Simulation summary

* Al6Ba2Sr3 (space group P-6m2): r2SCAN meta-GGA average Bader charge of Ba 1.03 e, average Bader charge of Sr 1.24 e, average Bader charge of Al -0.96 e
* La5Zn2O2 (space group Ima2): r2SCAN+rVV10 average Bader charge of La 1.24 e, average Bader charge of Zn -1.66 e, average Bader charge of O -1.43 e